First-principles data

SrNi5Si3 (Cmcm) by DFT-r2SCAN → unscreened plasma energy of free electrons 3.05 eV, least unscreened plasma energy over polarisations 2.72 eV, lowest plasmon 16.35 eV, plasmonic quality −ε1/ε2 at 633 nm 0.28, sunlight absorbed by an opaque piece 41 %, daylight through a 10 nm film 29 %
Sr8PdAg2 (C2/m) by DFT-r2SCAN → mean Bader basin volume (Sr) 35.4 Å³, mean Bader basin volume (Pd) 64.4 Å³, mean Bader basin volume (Ag) 66.4 Å³
Ca2Co2GaC (Immm) by DFT-r2SCAN → log moment slope with log volume 1.70, hydrostatic bulk modulus 74.1 GPa
YSc6S8 (Fm-3m) by DFT-r2SCAN → reflectance (450 nm) 11 %, reflectance (550 nm) 9 %, reflectance (633 nm) 54 %, reflectance (650 nm) 59 %
Ni6Zn5Ga (P2/m) by DFT-r2SCAN → unscreened plasma energy of free electrons 6.25 eV, least unscreened plasma energy over polarisations 5.21 eV, lowest plasmon 14.98 eV, plasmonic quality −ε1/ε2 at 633 nm 0.62, sunlight absorbed by an opaque piece 37 %, daylight through a 10 nm film 37 %
Ba3As2 (P-3m1) by r²SCAN+rVV10 → electrons per atom (filled shells, Ba 5p) 6.0, band centre from the valence band top (filled shells, Ba 5p) -13.52 eV, electrons per atom (filled shells, As 4s) 1.8, band centre from the valence band top (filled shells, As 4s) -9.06 eV, electrons per atom (filled shells, As 4p) 5.0, band centre from the valence band top (filled shells, As 4p) -1.13 eV
Hf3MnFe2 (P4/mmm) by DFT-r2SCAN → largest spin moment within a sphere 2.90 μB
SrO2 (Pnma) by DFT-r2SCAN → electron density of states mass 1.7 m_e, effective density of conduction states at 300 K 5.5e+19 per cm³, distance to the next conduction band 0.00 eV, hole mass 1.6 m_e, hole density of states mass 3.4 m_e, effective density of valence states at 300 K 1.5e+20 per cm³